DFT results

When the etch step (*O)2SiF2 + HF(g) + H2O(g) → (*O)SiF3 + *OH + H2O(g) (HF breaking the Si-O back bond, with H2O as the proton's relay; once the site has reacted with 1 HF) on OH-covered amorphous SiO2 (4.1 nm⁻²) (at a site where one Si atom starts bonded to F at 1.57, F at 1.58, O at 1.59, O at 1.61 Å, 1.45 nm² cell) is calculated with HSE06-D3(BJ)//r2SCAN+rVV10 (remark: not checked against measurements; one patch of a glass that a learned potential made; one site of one small amorphous model; the surface is metastable, as it has a lower form), the initial-state coadsorption energy E_coads for both molecules (negative values indicate binding) is -1.34 eV, the reaction energy at infinite separation of both reactants and products is -0.55 eV, the ΔE from separated reactants to adsorbed products, prior to desorption is -1.04 eV and the desorption energy (E_des) of the gas-phase product is 0.49 eV.
When the etch step (*Si)3SiH + H2O(g) + NH3(g) → (*Si)3Si(OH) + H2(g) + NH3(g) (H2O replacing H, with NH3 as the proton's relay) on mono-H-terminated Si(111), one H per top-layer Si (1.15 nm² cell) is calculated with HSE06-D3(BJ)//r2SCAN+rVV10 (remark: not checked against measurements), the initial-state coadsorption energy E_coads for both molecules (negative values indicate binding) is -0.53 eV, the reaction energy at infinite separation of both reactants and products is -0.47 eV, the ΔE from separated reactants to adsorbed products, prior to desorption is -0.74 eV and the E_des of both gaseous products is 0.27 eV.
When the etch step (*N)SiF3 + HF(g) + HF(g) → *NH + HF(g) + SiF4(g) (HF breaking the last Si-N back bond, with a second HF as the proton's relay; once the site has reacted with 2 HF) on amorphous Si3N4 with 4.3 F and 4.3 NH per nm² (at the Si that starts bonded to F at 1.57, F at 1.57, F at 1.58 and N at 1.68 Å, whose 1.68 Å bond breaks, 1.16 nm² cell) is calculated with RPBE//r2SCAN+rVV10 (remark: not checked against measurements; a lower adsorbed state, with the proton already passed, may exist; one patch of a glass that a learned potential made; one site of one small amorphous model; the reference surface relaxed to a lower form; the surface is metastable, as it has a lower form), the E(slab with both reactants co-adsorbed) − E(slab) − ΣE(isolated molecules) is -0.35 eV.